First-principles data

compound	space group	functional	heat of formation [eV atom⁻¹]
Rb<sub>2</sub>PbZnCl<sub>6</sub>	R-3	r2SCAN+rVV10	-1.78
Ta<sub>4</sub>FeCo	I422	r2SCAN meta-GGA	-0.08
SrAu2	P6/mmm	r2SCAN meta-GGA	-0.79
Li<sub>8</sub>TiO<sub>6</sub>	P6<sub>3</sub>cm	r2SCAN meta-GGA	-2.33
CoMnPa<sub>2</sub>O<sub>8</sub>	I-4	r2SCAN+U	-2.89
LiAgOsBr<sub>6</sub>	P-31c	r2SCAN+rVV10	-0.58
Ba<sub>2</sub>Pd<sub>4</sub>ZnGe<sub>3</sub>	P-4m2	r2SCAN meta-GGA	-0.66
MgIr<sub>2</sub>Ga	P4/mmm	r2SCAN meta-GGA	-0.51
Ag<sub>2</sub>InSe<sub>3</sub>	Fdd2	r2SCAN+rVV10	-0.30
C20H14N4	P-1	r2SCAN+rVV10	0.05
SrPtGe<sub>2</sub>	R-3m	r2SCAN meta-GGA	-0.74
Cs3CoO2	Pnma	r2SCAN+rVV10	-1.23
Hf2Au8Al	Immm	r2SCAN meta-GGA	-0.40
LaCuF<sub>6</sub>	R-3	r2SCAN meta-GGA	-3.01
Sc<sub>2</sub>ZrIr	Pnma	r2SCAN meta-GGA	-0.59
Na<sub>2</sub>TlTiBr<sub>6</sub>	P1	r2SCAN+U+rVV10	-1.44
Rb2CoBr4	Pnma	r2SCAN+U+rVV10	-1.46
RhPt	R-3m	r2SCAN meta-GGA	-0.01
BaIn<sub>8</sub>	I4/mmm	r2SCAN meta-GGA	-0.20
CrZrSe<sub>4</sub>	P2/m	r2SCAN+rVV10	-1.07
NbBi2	I4/mcm	r2SCAN+rVV10	0.05
NiRuSi	Pnma	r2SCAN meta-GGA	-0.53
TaNiRhPt	I-4m2	r2SCAN meta-GGA	-0.60
Li<sub>2</sub>ScGaBr<sub>6</sub>	R3	r2SCAN+rVV10	-1.54
CsPuAu<sub>2</sub>Sb<sub>2</sub>	P-3m1	r2SCAN+rVV10	-0.68
La<sub>5</sub>Zn<sub>2</sub>Te	I4/mcm	r2SCAN meta-GGA	-0.60
RbKZn<sub>2</sub>BiAs	P3m1	r2SCAN+rVV10	-0.42
Y<sub>5</sub>Bi<sub>4</sub>As	I4/mmm	r2SCAN+rVV10	-1.24
Au14SnSb	Amm2	r2SCAN meta-GGA	0.03
FeSn<sub>2</sub>	Fddd	r2SCAN meta-GGA	0.16
Ta4Nb4Pt	I4/mmm	r2SCAN meta-GGA	-0.23
BaGdCuO<sub>2</sub>(BO<sub>3</sub>)	P4bm	r2SCAN meta-GGA	-2.72